Computed values

At the r2SCAN+rVV10 level, Cs8Sb2S [Immm] shows an atomic volume of 47 A^3/atom.